DFT results

Task: estimate the r2SCAN+rVV10 result for a free-standing (001) film of 3 cation layers cut from polar orthorhombic (Pca21) HfO2 (polar axis c, with 1 × (OH⁻ added on the positive face and H⁺ added on the negative face) per 26 Å² cell) (remark: not checked against measurements).
Answer: change from the bulk in the spacing between cation layers 1 and 2 (counted from the polarization's positive face) -3.4 % and change from the bulk in the spacing between cation layers 2 and 3 (counted from the polarization's positive face) -2.1 %

Task: estimate the r2SCAN+rVV10 result for an unsupported 5-cation-layer Hf$_{0.5}$Zr$_{0.5}$O$_{2}$ (101) slab cleaved from the tetragonal P42/nmc phase (3.6 x 3.6 x 5.2 Å reference cell for hkl, interleaved Hf and Zr planes, top and bottom surfaces each with 1 H$_{2}$O adsorbed per 45 Å² cell) (remark: not checked against measurements; sensitive to the arrangement of H).
Answer: change from the bulk in the spacing between cation layers 1 and 2 (counted from the face with the higher vacuum level) -0.6 %, change from the bulk in the spacing between cation layers 2 and 3 (counted from the face with the higher vacuum level) 0.1 %, change from the bulk in the spacing between cation layers 3 and 4 (counted from the face with the higher vacuum level) 0.0 % and change from the bulk in the spacing between cation layers 4 and 5 (counted from the face with the higher vacuum level) -0.4 %

Q: What does r2SCAN+rVV10 give for an unsupported 2-cation-layer ZrO$_{2}$ (001) slab cleaved from the tetragonal P42/nmc phase (indexed with a = 3.6 Å, b = 3.6 Å, c = 5.2 Å, no adsorbates) (remark: this method missed its lab check)?
A: The change from the bulk in the spacing between cation layers 1 and 2 (counted from the surface, mean of both faces) is 2.7 %.